Simulation summary

AlS (space group R-3m) by derived from HSE06, and from the study of self-trapping (r2SCAN+rVV10, with the carrier's self-interaction removed), with any spin-orbit correction → computed separation of the self-trapped hole level from the CBM (any SOC correction included in the gap) 1.67 eV
SiO2 (space group C2/m), Na interstitial (Na_i) by r2SCAN meta-GGA → binding energy E_b of one inserted Na atom -0.92 eV, voltage for inserting one sodium atom -0.92 V, V(host + one Na atom) − V(host) -24.3 Å^3, net cell magnetic moment change ΔM for one added Na atom 1 μB
Ni5Ta (151) surface (space group Cmmm), spin polarization neglected by r2SCAN meta-GGA → surface formation energy 2.5 J m-2
KGe3As3 (space group Pbam) by r2SCAN+rVV10 → magnetic moment 0.0 Bohr magnetons per atom